compound; symmetry; system; functional; remark; closest germanium–oxygen distance, charge state +1 [Å]; Ge dopant offset from the lattice site at q = +1 [Å]; closest germanium–oxygen distance, charge state 0 [Å]; Ge dopant offset from the lattice site at q = 0 [Å]
tetragonal BaTiO3; P4mm; Ge on Ti's site; HSE06; the perfect host is probably unstable at 0 K; 1.81; 0.23; 1.84; 0.03